DFT results

intermetallic Mg2ZrPt3 (space group No. 164) | PBEsol | average DOS within approximately ±0.4 eV of the Fermi level 0.489 states/eV per atom
hafnium niobium carbide HfNb3C4 (space group No. 65), Ta on the Nb site (site 1 of 2), 1/12 substitution | HSE06 | energy of substitution -0.19 eV
intermetallic Ta2WMo (space group No. 225) | r2SCAN | cell parameter a 6.443 Å
HgZn2S2Se (space group No. 156) | r²SCAN+SOC | reciprocal of the direction-averaged inverse hole effective mass 0.272 m₀